Calculated properties

formula & symmetry & functional & remark & result \\
\hline
Zn$_4$SiGe$_3$O$_{12}$ & R3, No. 146 & GGA-PBEsol & - & directionally averaged hole effective mass (harmonic mean) 2.374 m₀; polycrystalline shear modulus in the Voigt-Reuss-Hill approximation 113.3 GPa; Hill Young's modulus E$_H$ 289.7 GPa; frequency of the highest optical mode at Γ in the computed cell 746.2 1/cm; formation energy referenced to the R3c phases of ZnGeO$_3$ and ZnSiO$_3$ 5.784 meV/atom; Poisson's ratio ν$_H$ in the Hill approximation 0.279 \\
Mg$_2$CdZn$_2$Se$_5$ & Imm2, No. 44 & GGA-PBEsol & - & directionally averaged hole effective mass (harmonic mean) 0.527 m₀; polycrystalline shear modulus in the Voigt-Reuss-Hill approximation 19.19 GPa; Hill Young's modulus E$_H$ 51.52 GPa; Poisson's ratio ν$_H$ in the Hill approximation 0.343; aggregate compressional wave velocity V$_P$ 4.186 km s⁻¹ \\
In$_3$Al$_2$P$_3$Sb$_2$ & Cm, No. 8 & vdW-DF2 & doubtful & directionally averaged hole effective mass (harmonic mean) 0.107 m₀ \\
Mg2Cd6TeSSe6 & P1 & AM05 & - & directionally averaged hole effective mass (harmonic mean) 0.341 m₀ \\